DFT results

crystal; symmetry; system; theory; remark; result
Fr5IrO6; C2/m; 193Ir Mössbauer spectroscopy; r2SCAN meta-GGA; -; "quadrupole splitting (QS) at the Ir site -1.50 mm/s; zz component of the Ir electric-field-gradient tensor in its principal axis system -9.09 ×10²¹ V/m²; asymmetry parameter η of the Ir EFG tensor 0.67"
La6Ir3Au; P21/m; 197Au Mössbauer spectrum; r2SCAN meta-GGA; -; "quadrupole splitting (QS) at the Au site -1.32 mm/s; zz component of the Au electric-field-gradient tensor in its principal axis system -11.7 ×10²¹ V/m²; asymmetry parameter η of the Au EFG tensor 0.64"
melt-quenched amorphous BNH (atomic ratio B:N:H = 61:16:23, density 2.078 g/cm³); -; -; r2SCAN+rVV10; a learned potential made the glass; "elastic modulus 215.519 GPa; average atomic coordination 4.945; average nearest-neighbor bond length 1.700 Å; formation energy per atom -0.240 eV per atom"
C2H6KN4O4P; Fdd2; -; r2SCAN+rVV10; -; "u_rms(N) along a at 298 K 0.136 Å; rms vibrational amplitude of N in the b direction at 298 K 0.111 Å; rms thermal displacement of N atoms parallel to c at 298 K 0.156 Å; u_rms(H) along a at 298 K 0.178 Å; rms vibrational amplitude of H in the b direction at 298 K 0.153 Å; rms thermal displacement of H atoms parallel to c at 298 K 0.200 Å"